Simulation summary

Task: estimate the LAK + Landauer transport result for Si_Al at the Σ5(210)[001] STGB in NiAl (CsCl structure) (boundary loaded with 1.36 solute atoms per nm²) (remark: the same calculation in r2SCAN missed its lab check on pure metals' clean boundaries; may not be converged).
Answer: ΔRA relative to the clean boundary 0.035 fΩ m², Sharvin-corrected specific resistance 0.887 fΩ m², electron reflection coefficient R (mean) 47.4 % and specific Landauer conductance (per unit area) 0.5341 ×10¹⁵ S/m²